Relaxed structures from a DFT study of SiCl4 adsorbed on Si-terminated NbSi2(10-12) precovered with 16.3 F per nm²

They can include metastable forms and reference structures, such as a clean host or a free molecule. Learned potentials proposed many of the starting structures, and made any amorphous part.

A slab (Cl4F25Nb27Si61), relaxed in rev-vdW-DF2 with the first 45 atoms held:
117
Lattice="14.3393 0 0 -4.658 10.7008 0 0 0 27.5" pbc="T T F"
Si 10.837 1.617 6
Si 6.56 2.243 6.037
Si -0.275 5.184 6
Si 9.787 5.81 6.037
Si 2.952 8.751 6
Si -1.325 9.377 6.037
Si 13.782 0.504 6.487
Si 2.67 4.071 6.487
Si 5.897 7.638 6.487
Nb 8.364 0.541 6.881
Si 4.105 1.081 6.863
Nb 11.592 4.108 6.881
Si 7.332 4.648 6.863
Nb 0.479 7.674 6.881
Si 10.559 8.215 6.863
Nb 0.284 2.986 7.313
Nb 3.511 6.553 7.313
Nb 6.738 10.12 7.313
Nb 1.702 0.082 7.744
Nb 4.929 3.648 7.744
Nb 8.156 7.215 7.744
Si 9.119 3.031 7.763
Si -1.993 6.598 7.763
Si 1.234 10.165 7.763
Si 12.238 1.901 8.138
Si 1.126 5.468 8.138
Si 4.353 9.035 8.138
Si 6.803 2.023 8.588
Si 2.526 2.649 8.626
Si 10.03 5.59 8.588
Si 5.753 6.216 8.626
Si -1.082 9.157 8.588
Si 8.981 9.783 8.626
Si 9.748 0.911 9.076
Si -1.364 4.478 9.076
Si 1.863 8.045 9.076
Nb 4.331 0.947 9.47
Si 0.071 1.487 9.451
Nb 7.558 4.514 9.47
Si 3.298 5.054 9.451
Nb 10.785 8.081 9.47
Si 6.525 8.621 9.451
Nb 10.589 3.393 9.901
Nb -0.523 6.96 9.901
Nb 2.704 10.526 9.901
Nb 11.986 0.507 10.279
Si 5.122 3.398 10.345
Nb 0.879 4.05 10.315
Si 8.308 6.99 10.325
Nb 4.106 7.615 10.332
Si -2.774 10.553 10.431
Si 11.431 5.869 10.689
Si 8.196 2.308 10.78
Si 0.28 9.417 10.784
Si 1.671 6.505 11.065
Si 12.855 3.093 11.204
Si 6.004 6.026 11.203
Si 9.223 9.608 11.159
Si 4.94 10.164 11.216
Si 2.765 2.384 11.266
Si 8.921 4.911 11.608
Si 5.749 1.331 11.712
Si -2.107 8.423 11.696
Nb 3.59 4.877 11.981
Nb 6.816 8.532 11.979
Nb 0.254 1.326 12.05
Si 10.348 1.829 12.099
Si -0.825 5.514 12.088
Si 2.334 9.33 12.134
Nb 9.841 7.384 12.346
Nb 6.695 3.826 12.454
Nb 3.5 0.213 12.577
Si 12.323 0.109 12.838
Si 1.203 4.198 12.829
Si 3.125 7.275 12.797
Nb 11.179 4.546 12.905
Nb 8.003 0.831 12.959
Nb 0.168 7.837 12.953
Si 12.285 2.307 13.639
F 4.606 3.767 13.598
F 7.738 7.274 13.576
F 0.67 2.876 13.735
F 5.521 8.481 13.764
F 10.59 6.331 13.952
F 9.873 8.82 14.109
Si -3.975 10.441 14.1
Si 7.037 5.769 14.219
Si 1.778 6.014 14.18
Si 3.969 2.201 14.265
Si 4.615 9.746 14.466
F -2.387 10.071 14.473
Si 8.139 3.252 14.611
F 9.669 3.939 14.631
F 6.567 0.225 14.747
F -1.215 6.917 14.733
Si 0.357 10.313 14.681
F 5.623 6.199 14.846
F 8.742 1.707 14.893
Si -1.682 5.304 14.993
F 0.765 8.703 14.956
F 2.779 2.847 15.124
F 12.486 2.201 15.236
F 5.183 2.271 15.332
F 3.698 8.809 15.405
F 0.162 0.195 15.538
F -0.27 4.721 15.523
F 8.033 5.908 15.473
F 5.744 10.319 15.454
F 2.318 5.825 15.672
F 7.553 3.459 16.08
F -0.218 10.576 16.15
F 11.779 5.447 16.316
Cl 10.425 2.533 17.813
Cl 7.797 0.484 17.917
Si 9.556 0.991 18.82
Cl 6.144 10.085 18.824
Cl 9.175 1.567 20.734

A slab (Cl4F25Nb27Si61), relaxed in rev-vdW-DF2 with the first 45 atoms held:
117
Lattice="14.3393 0 0 -4.658 10.7008 0 0 0 27.5" pbc="T T F"
Si 10.837 1.617 6
Si 6.56 2.243 6.037
Si -0.275 5.184 6
Si 9.787 5.81 6.037
Si 2.952 8.751 6
Si -1.325 9.377 6.037
Si 13.782 0.504 6.487
Si 2.67 4.071 6.487
Si 5.897 7.638 6.487
Nb 8.364 0.541 6.881
Si 4.105 1.081 6.863
Nb 11.592 4.108 6.881
Si 7.332 4.648 6.863
Nb 0.479 7.674 6.881
Si 10.559 8.215 6.863
Nb 0.284 2.986 7.313
Nb 3.511 6.553 7.313
Nb 6.738 10.12 7.313
Nb 1.702 0.082 7.744
Nb 4.929 3.648 7.744
Nb 8.156 7.215 7.744
Si 9.119 3.031 7.763
Si -1.993 6.598 7.763
Si 1.234 10.165 7.763
Si 12.238 1.901 8.138
Si 1.126 5.468 8.138
Si 4.353 9.035 8.138
Si 6.803 2.023 8.588
Si 2.526 2.649 8.626
Si 10.03 5.59 8.588
Si 5.753 6.216 8.626
Si -1.082 9.157 8.588
Si 8.981 9.783 8.626
Si 9.748 0.911 9.076
Si -1.364 4.478 9.076
Si 1.863 8.045 9.076
Nb 4.331 0.947 9.47
Si 0.071 1.487 9.451
Nb 7.558 4.514 9.47
Si 3.298 5.054 9.451
Nb 10.785 8.081 9.47
Si 6.525 8.621 9.451
Nb 10.589 3.393 9.901
Nb -0.523 6.96 9.901
Nb 2.704 10.526 9.901
Nb 11.982 0.507 10.267
Si 5.114 3.392 10.348
Nb 0.892 4.067 10.34
Si 8.32 6.987 10.347
Nb 4.095 7.609 10.365
Si -2.778 10.568 10.414
Si 11.397 5.881 10.704
Si 8.186 2.309 10.773
Si 0.309 9.441 10.777
Si 1.676 6.502 11.039
Si 12.868 3.11 11.187
Si 5.994 6.008 11.19
Si 9.223 9.609 11.165
Si 4.951 10.169 11.218
Si 2.77 2.397 11.256
Si 8.946 4.932 11.649
Si 5.755 1.332 11.704
Si -2.145 8.467 11.665
Nb 3.591 4.895 11.936
Nb 0.261 1.353 12.045
Nb 6.791 8.511 11.971
Si 10.342 1.82 12.071
Si -0.856 5.518 12.084
Si 2.399 9.263 12.126
Nb 9.859 7.404 12.396
Nb 6.689 3.823 12.451
Nb 3.501 0.231 12.556
Si 12.331 0.033 12.818
Nb 11.133 4.441 12.824
Nb 8.005 0.816 12.946
Nb 0.078 7.923 12.879
Si 1.159 4.49 13.026
Si 2.775 7.141 12.993
Si 12.339 2.22 13.536
F 4.536 3.798 13.617
F 7.762 7.294 13.565
F 0.633 2.991 13.675
F 5.455 8.403 13.724
F 9.811 8.94 14.127
Si -3.963 10.546 14.124
Si 3.956 2.216 14.245
Si 7.112 5.753 14.2
Si 4.597 9.693 14.423
Si -2.897 6.716 14.503
F -2.388 10.105 14.47
Si 8.159 3.216 14.592
F 9.714 3.878 14.573
F -1.4 7.489 14.555
Si 0.371 10.357 14.646
F 6.577 0.276 14.73
Si 1.78 5.91 14.787
F 8.761 1.673 14.893
F 11.992 5.176 14.864
F 0.812 8.751 14.865
F 5.776 6.205 14.952
F 12.515 2.324 15.133
F 2.717 2.727 15.125
F 5.163 2.301 15.32
F 8.231 5.864 15.361
F 3.673 8.813 15.412
F 5.753 10.255 15.389
F 0.207 0.304 15.571
F 3.047 5.449 15.648
F 0.704 6.276 15.914
F 10.868 7.174 15.916
F 7.627 3.455 16.079
F -0.204 10.576 16.122
Cl 0.13 3.27 17.544
Cl 11.219 3.981 17.846
Cl 12.255 0.832 18.097
Si 12.73 2.769 18.487
Cl 12.978 3.02 20.491

A slab (Cl4F25Nb27Si61), relaxed in rev-vdW-DF2 with the first 45 atoms held:
117
Lattice="14.3393 0 0 -4.658 10.7008 0 0 0 27.5" pbc="T T F"
Si 10.837 1.617 6
Si 6.56 2.243 6.037
Si -0.275 5.184 6
Si 9.787 5.81 6.037
Si 2.952 8.751 6
Si -1.325 9.377 6.037
Si 13.782 0.504 6.487
Si 2.67 4.071 6.487
Si 5.897 7.638 6.487
Nb 8.364 0.541 6.881
Si 4.105 1.081 6.863
Nb 11.592 4.108 6.881
Si 7.332 4.648 6.863
Nb 0.479 7.674 6.881
Si 10.559 8.215 6.863
Nb 0.284 2.986 7.313
Nb 3.511 6.553 7.313
Nb 6.738 10.12 7.313
Nb 1.702 0.082 7.744
Nb 4.929 3.648 7.744
Nb 8.156 7.215 7.744
Si 9.119 3.031 7.763
Si -1.993 6.598 7.763
Si 1.234 10.165 7.763
Si 12.238 1.901 8.138
Si 1.126 5.468 8.138
Si 4.353 9.035 8.138
Si 6.803 2.023 8.588
Si 2.526 2.649 8.626
Si 10.03 5.59 8.588
Si 5.753 6.216 8.626
Si -1.082 9.157 8.588
Si 8.981 9.783 8.626
Si 9.748 0.911 9.076
Si -1.364 4.478 9.076
Si 1.863 8.045 9.076
Nb 4.331 0.947 9.47
Si 0.071 1.487 9.451
Nb 7.558 4.514 9.47
Si 3.298 5.054 9.451
Nb 10.785 8.081 9.47
Si 6.525 8.621 9.451
Nb 10.589 3.393 9.901
Nb -0.523 6.96 9.901
Nb 2.704 10.526 9.901
Nb 11.983 0.51 10.269
Si 5.112 3.392 10.344
Nb 0.892 4.067 10.34
Si 8.32 6.989 10.347
Nb 4.096 7.61 10.366
Si -2.778 10.569 10.414
Si 11.397 5.879 10.708
Si 8.19 2.308 10.769
Si 0.308 9.44 10.777
Si 1.676 6.502 11.039
Si 12.865 3.107 11.191
Si 5.997 6.013 11.19
Si 9.222 9.613 11.167
Si 4.949 10.171 11.218
Si 2.771 2.398 11.255
Si 8.95 4.933 11.649
Si 5.754 1.331 11.701
Si -2.144 8.466 11.665
Nb 3.595 4.896 11.935
Nb 0.263 1.356 12.043
Nb 6.793 8.52 11.972
Si 10.348 1.822 12.078
Si -0.857 5.517 12.086
Si 2.398 9.266 12.127
Nb 6.689 3.821 12.44
Nb 9.859 7.407 12.396
Nb 3.501 0.23 12.554
Si 12.32 0.054 12.82
Nb 11.134 4.437 12.832
Nb 8 0.82 12.942
Nb 0.08 7.921 12.88
Si 1.162 4.492 13.022
Si 2.78 7.145 12.991
Si 12.346 2.234 13.574
F 4.543 3.795 13.611
F 7.766 7.298 13.559
F 0.634 2.995 13.672
F 5.47 8.427 13.735
F 9.806 8.948 14.125
Si -3.959 10.55 14.118
Si 3.957 2.215 14.241
Si 7.103 5.753 14.166
Si 4.589 9.703 14.424
Si -2.903 6.721 14.507
F -2.387 10.098 14.466
Si 8.144 3.222 14.59
F 9.699 3.883 14.58
F -1.398 7.48 14.554
Si 0.368 10.353 14.646
F 6.574 0.274 14.73
Si 1.789 5.908 14.784
F 8.745 1.68 14.89
F 11.97 5.179 14.884
F 5.746 6.199 14.881
F 0.809 8.746 14.868
F 2.718 2.735 15.117
F 12.548 2.326 15.169
F 5.16 2.299 15.32
F 8.195 5.858 15.352
F 3.671 8.813 15.409
F 5.724 10.297 15.392
F 0.219 0.318 15.565
F 3.062 5.459 15.643
F 0.709 6.249 15.916
F 10.87 7.194 15.918
F 7.603 3.457 16.074
F -0.208 10.572 16.121
Cl 8.046 8.778 17.131
Cl 5.489 6.862 18.052
Si 7.357 7.495 18.558
Cl 8.607 5.897 18.704
Cl 7.284 8.467 20.345

A slab (Cl4F25Nb27Si61), relaxed in rev-vdW-DF2 with the first 45 atoms held:
117
Lattice="14.3393 0 0 -4.658 10.7008 0 0 0 27.5" pbc="T T F"
Si 10.837 1.617 6
Si 6.56 2.243 6.037
Si -0.275 5.184 6
Si 9.787 5.81 6.037
Si 2.952 8.751 6
Si -1.325 9.377 6.037
Si 13.782 0.504 6.487
Si 2.67 4.071 6.487
Si 5.897 7.638 6.487
Nb 8.364 0.541 6.881
Si 4.105 1.081 6.863
Nb 11.592 4.108 6.881
Si 7.332 4.648 6.863
Nb 0.479 7.674 6.881
Si 10.559 8.215 6.863
Nb 0.284 2.986 7.313
Nb 3.511 6.553 7.313
Nb 6.738 10.12 7.313
Nb 1.702 0.082 7.744
Nb 4.929 3.648 7.744
Nb 8.156 7.215 7.744
Si 9.119 3.031 7.763
Si -1.993 6.598 7.763
Si 1.234 10.165 7.763
Si 12.238 1.901 8.138
Si 1.126 5.468 8.138
Si 4.353 9.035 8.138
Si 6.803 2.023 8.588
Si 2.526 2.649 8.626
Si 10.03 5.59 8.588
Si 5.753 6.216 8.626
Si -1.082 9.157 8.588
Si 8.981 9.783 8.626
Si 9.748 0.911 9.076
Si -1.364 4.478 9.076
Si 1.863 8.045 9.076
Nb 4.331 0.947 9.47
Si 0.071 1.487 9.451
Nb 7.558 4.514 9.47
Si 3.298 5.054 9.451
Nb 10.785 8.081 9.47
Si 6.525 8.621 9.451
Nb 10.589 3.393 9.901
Nb -0.523 6.96 9.901
Nb 2.704 10.526 9.901
Nb 11.982 0.509 10.266
Si 5.114 3.392 10.347
Nb 0.893 4.067 10.341
Si 8.32 6.989 10.347
Nb 4.095 7.609 10.365
Si -2.779 10.569 10.414
Si 11.397 5.88 10.707
Si 8.189 2.309 10.772
Si 0.309 9.44 10.774
Si 1.676 6.501 11.038
Si 12.866 3.109 11.189
Si 5.995 6.011 11.19
Si 9.221 9.612 11.166
Si 4.95 10.169 11.217
Si 2.77 2.397 11.256
Si 8.949 4.933 11.649
Si 5.757 1.333 11.702
Si -2.145 8.466 11.665
Nb 3.592 4.894 11.933
Nb 0.259 1.356 12.046
Nb 6.792 8.515 11.971
Si 10.348 1.819 12.075
Si -0.857 5.518 12.088
Si 2.397 9.266 12.126
Nb 6.69 3.824 12.447
Nb 9.858 7.406 12.395
Nb 3.504 0.229 12.552
Si 12.32 0.048 12.814
Nb 11.136 4.439 12.83
Nb 8.005 0.817 12.945
Nb 0.078 7.925 12.878
Si 1.159 4.497 13.031
Si 2.78 7.145 12.987
Si 12.334 2.228 13.569
F 4.545 3.799 13.611
F 7.764 7.297 13.563
F 0.629 2.997 13.677
F 5.458 8.407 13.725
F 9.805 8.947 14.124
Si -3.964 10.55 14.123
Si 3.968 2.212 14.229
Si 7.113 5.755 14.196
Si 4.596 9.694 14.423
Si -2.901 6.722 14.502
F -2.389 10.105 14.467
Si 8.154 3.217 14.589
F 9.709 3.877 14.576
F -1.398 7.483 14.557
Si 0.371 10.357 14.643
F 6.578 0.275 14.729
Si 1.808 5.91 14.785
F 8.755 1.674 14.893
F 11.97 5.18 14.882
F 5.775 6.206 14.946
F 0.813 8.752 14.86
F 2.725 2.721 15.102
F 12.491 2.299 15.17
F 5.169 2.299 15.312
F 8.229 5.866 15.358
F 3.672 8.811 15.41
F 5.748 10.259 15.391
F 0.211 0.31 15.573
F 3.069 5.439 15.647
F 0.742 6.328 15.903
F 10.859 7.2 15.907
F 7.616 3.457 16.074
F -0.205 10.575 16.119
Cl 0.468 3.26 17.284
Cl -1.67 5.623 18.248
Si -0.037 4.535 18.794
Cl 1.522 5.782 19.184
Cl -0.475 3.449 20.457

A slab (Cl4F25Nb27Si61), relaxed in rev-vdW-DF2 with the first 45 atoms held:
117
Lattice="14.3393 0 0 -4.658 10.7008 0 0 0 27.5" pbc="T T F"
Si 10.837 1.617 6
Si 6.56 2.243 6.037
Si -0.275 5.184 6
Si 9.787 5.81 6.037
Si 2.952 8.751 6
Si -1.325 9.377 6.037
Si 13.782 0.504 6.487
Si 2.67 4.071 6.487
Si 5.897 7.638 6.487
Nb 8.364 0.541 6.881
Si 4.105 1.081 6.863
Nb 11.592 4.108 6.881
Si 7.332 4.648 6.863
Nb 0.479 7.674 6.881
Si 10.559 8.215 6.863
Nb 0.284 2.986 7.313
Nb 3.511 6.553 7.313
Nb 6.738 10.12 7.313
Nb 1.702 0.082 7.744
Nb 4.929 3.648 7.744
Nb 8.156 7.215 7.744
Si 9.119 3.031 7.763
Si -1.993 6.598 7.763
Si 1.234 10.165 7.763
Si 12.238 1.901 8.138
Si 1.126 5.468 8.138
Si 4.353 9.035 8.138
Si 6.803 2.023 8.588
Si 2.526 2.649 8.626
Si 10.03 5.59 8.588
Si 5.753 6.216 8.626
Si -1.082 9.157 8.588
Si 8.981 9.783 8.626
Si 9.748 0.911 9.076
Si -1.364 4.478 9.076
Si 1.863 8.045 9.076
Nb 4.331 0.947 9.47
Si 0.071 1.487 9.451
Nb 7.558 4.514 9.47
Si 3.298 5.054 9.451
Nb 10.785 8.081 9.47
Si 6.525 8.621 9.451
Nb 10.589 3.393 9.901
Nb -0.523 6.96 9.901
Nb 2.704 10.526 9.901
Nb 11.983 0.509 10.27
Si 5.114 3.393 10.346
Nb 0.892 4.066 10.339
Si 8.32 6.989 10.347
Nb 4.095 7.61 10.364
Si -2.778 10.568 10.414
Si 11.397 5.88 10.707
Si 8.188 2.309 10.771
Si 0.307 9.44 10.776
Si 1.676 6.5 11.037
Si 12.867 3.107 11.191
Si 5.996 6.012 11.19
Si 9.222 9.612 11.168
Si 4.951 10.17 11.217
Si 2.771 2.398 11.255
Si 8.948 4.933 11.65
Si 5.753 1.333 11.702
Si -2.145 8.466 11.666
Nb 3.595 4.897 11.935
Nb 0.265 1.354 12.042
Nb 6.792 8.515 11.972
Si 10.346 1.822 12.077
Si -0.857 5.516 12.086
Si 2.396 9.263 12.124
Nb 6.688 3.825 12.447
Nb 9.858 7.407 12.397
Nb 3.501 0.23 12.554
Si 12.32 0.046 12.824
Nb 11.133 4.436 12.829
Nb 7.999 0.817 12.941
Nb 0.08 7.92 12.879
Si 1.163 4.489 13.02
Si 2.775 7.142 12.989
Si 12.356 2.231 13.557
F 4.542 3.798 13.615
F 7.765 7.3 13.565
F 0.642 2.99 13.67
F 5.454 8.398 13.722
F 9.806 8.948 14.128
Si -3.959 10.55 14.123
Si 3.96 2.215 14.242
Si 7.123 5.752 14.192
Si 4.581 9.686 14.402
Si -2.902 6.72 14.504
F -2.386 10.097 14.465
Si 8.154 3.21 14.59
F 9.717 3.853 14.573
F -1.395 7.476 14.552
Si 0.367 10.351 14.646
F 6.574 0.267 14.728
Si 1.786 5.905 14.782
F 8.741 1.663 14.896
F 11.968 5.177 14.883
F 0.805 8.744 14.87
F 5.804 6.206 14.971
F 12.578 2.36 15.147
F 2.724 2.731 15.122
F 5.168 2.297 15.316
F 8.269 5.846 15.329
F 3.663 8.806 15.395
F 5.73 10.276 15.359
F 0.225 0.325 15.569
F 3.063 5.46 15.637
F 0.706 6.242 15.916
F 10.874 7.197 15.916
F 7.62 3.459 16.074
F -0.208 10.573 16.121
Cl 8.01 8.528 17.095
Cl 11.877 0.93 18.028
Si 7.049 9.66 18.495
Cl 5.083 9.13 18.559
Cl 7.901 9.317 20.311

A slab (F25Nb27Si60), relaxed in rev-vdW-DF2 with the first 45 atoms held:
112
Lattice="14.3393 0 0 -4.658 10.7008 0 0 0 27.5" pbc="T T F"
Si 10.837 1.617 6
Si 6.56 2.243 6.037
Si -0.275 5.184 6
Si 9.787 5.81 6.037
Si 2.952 8.751 6
Si -1.325 9.377 6.037
Si 13.782 0.504 6.487
Si 2.67 4.071 6.487
Si 5.897 7.638 6.487
Nb 8.364 0.541 6.881
Si 4.105 1.081 6.863
Nb 11.592 4.108 6.881
Si 7.332 4.648 6.863
Nb 0.479 7.674 6.881
Si 10.559 8.215 6.863
Nb 0.284 2.986 7.313
Nb 3.511 6.553 7.313
Nb 6.738 10.12 7.313
Nb 1.702 0.082 7.744
Nb 4.929 3.648 7.744
Nb 8.156 7.215 7.744
Si 9.119 3.031 7.763
Si -1.993 6.598 7.763
Si 1.234 10.165 7.763
Si 12.238 1.901 8.138
Si 1.126 5.468 8.138
Si 4.353 9.035 8.138
Si 6.803 2.023 8.588
Si 2.526 2.649 8.626
Si 10.03 5.59 8.588
Si 5.753 6.216 8.626
Si -1.082 9.157 8.588
Si 8.981 9.783 8.626
Si 9.748 0.911 9.076
Si -1.364 4.478 9.076
Si 1.863 8.045 9.076
Nb 4.331 0.947 9.47
Si 0.071 1.487 9.451
Nb 7.558 4.514 9.47
Si 3.298 5.054 9.451
Nb 10.785 8.081 9.47
Si 6.525 8.621 9.451
Nb 10.589 3.393 9.901
Nb -0.523 6.96 9.901
Nb 2.704 10.526 9.901
Nb 11.987 0.508 10.279
Si 5.122 3.398 10.345
Nb 0.879 4.051 10.315
Si 8.308 6.99 10.325
Nb 4.106 7.615 10.331
Si -2.775 10.554 10.431
Si 11.43 5.869 10.688
Si 8.196 2.308 10.78
Si 0.28 9.417 10.784
Si 1.671 6.505 11.065
Si 12.854 3.094 11.204
Si 6.005 6.025 11.204
Si 9.223 9.608 11.159
Si 4.94 10.164 11.217
Si 2.765 2.384 11.266
Si 8.922 4.912 11.609
Si 5.749 1.33 11.712
Si -2.107 8.424 11.695
Nb 3.59 4.877 11.981
Nb 6.816 8.531 11.979
Nb 0.253 1.327 12.05
Si 10.347 1.829 12.099
Si -0.824 5.513 12.087
Si 2.334 9.332 12.135
Nb 9.841 7.385 12.346
Nb 6.696 3.823 12.456
Nb 3.5 0.213 12.577
Si 12.324 0.109 12.839
Si 1.202 4.199 12.83
Si 3.125 7.276 12.796
Nb 11.179 4.546 12.905
Nb 8.004 0.831 12.96
Nb 0.168 7.837 12.952
Si 12.271 2.303 13.647
F 4.606 3.767 13.597
F 7.738 7.272 13.576
F 0.667 2.878 13.735
F 5.516 8.476 13.764
F 10.588 6.33 13.951
F 9.871 8.82 14.11
Si -3.977 10.44 14.098
Si 7.037 5.767 14.217
Si 1.777 6.016 14.179
Si 3.969 2.202 14.266
Si 4.621 9.747 14.467
F -2.388 10.07 14.469
Si 8.143 3.247 14.617
F 9.672 3.932 14.632
F -1.215 6.926 14.722
Si 0.356 10.313 14.681
F 6.566 0.225 14.754
F 5.623 6.195 14.844
F 8.744 1.701 14.904
Si -1.683 5.314 14.991
F 0.765 8.703 14.954
F 2.779 2.85 15.123
F 12.435 2.196 15.249
F 5.183 2.274 15.332
F 3.693 8.823 15.41
F 0.161 0.201 15.534
F -0.272 4.73 15.52
F 8.034 5.902 15.47
F 5.749 10.311 15.459
F 2.317 5.828 15.672
F 7.571 3.45 16.093
F -0.23 10.575 16.146
F 11.78 5.471 16.313
